Crystal & Symmetry & Theory & Result \\
\hline
Li4AuCl5 & #162 & r²SCANh & calculated E_g^dir 3.60 eV; calculated band gap including spin-orbit coupling 3.36 eV; crystallographic density D_x 3.66 g/cm3; energy relative to the most stable decomposition products 12 meV per atom \\
K3NaPd2As4 & Pmmn & DFT-HSE06 & calculated E_g^dir 1.57 eV \\
SrLaZnTaO6 & #216 & DFT-HSE06 & calculated E_g^dir 5.27 eV \\
ordered Hg0.5Cd0.5O & #12 & DFT-HSE06 & calculated E_g^dir 1.95 eV \\